Simulation summary

Hg1 Se7 (space group P3121) by r²SCAN+rVV10 → formation energy -0.05 eV/atom